Task: estimate the DD-PBE0 on r2SCAN geometries result for one Rh interstitial in phosphorus-doped silica glass with one P per eight Si (averaged over the lowest-energy site in each cell) (remark: not checked against measurements; the glass is a bond-switching model).
Answer: (3+/2+) level relative to the valence band maximum 0.97 eV, (2+/+) level relative to the valence band maximum 3.23 eV, (+/0) level relative to the valence band maximum 6.35 eV and (0/-) level relative to the valence band maximum 6.89 eV

Q: What does PW6B95-D3(BJ)//ωB97X-D3(BJ) give for the gas-phase oxidative addition NbCp(CO)3 + H2O → NbHCp(OH)(CO)3 (remark: the same calculation in ωB97M-V missed its lab check on activation energies)?
A: The activation enthalpy at 298 K relative to the separated reactants on the singlet surface is 28.4 kJ/mol.